When an O atom (neighbours Ga at 1.87 Å (which has 4 O), Zn at 1.93 Å (4 O), In at 2.08 Å (5 O); 2.76 Å from the defect) at an O vacancy (charge +2; the missing O was bonded to 2 In and 1 Zn; nearest metals Zn at 2.0 Å, In at 2.1 Å, In at 2.3 Å, Zn at 2.7 Å and Zn at 3.1 Å) in amorphous InGaZnO4 (1 eV broadening, energy scale calibrated to ZnO's measured peak) is calculated with r2SCAN with a full core hole (remark: not checked against measurements; a learned potential made the glass), the O K-edge absorption intensity at the top of peak 1 of 3 (as a cross section) is 1.02 Mb, the cross section at the 2nd of 3 maxima in the O K-edge NEXAFS is 0.94 Mb and the absolute height of the 3rd of 3 oxygen K-edge absorption peaks is 0.51 Mb.

When an O atom (neighbours Ga at 1.91 Å (which has 5 O), Zn at 1.94 Å (4 O), In at 2.07 Å (6 O)) in amorphous In-Ga-Zn oxide (In:Ga:Zn = 2:1:2) (defect-free, quenched sample 1, 1 eV broadening, energy scale calibrated to ZnO's measured peak) is calculated with r2SCAN with half a core hole (remark: not checked against measurements; a learned potential made the glass), the O K-edge absorption intensity at the top of peak 1 of 3 (as a cross section) is 1.09 Mb, the cross section at the 2nd of 3 maxima in the O K-edge NEXAFS is 0.79 Mb and the absolute height of the 3rd of 3 oxygen K-edge absorption peaks is 0.66 Mb.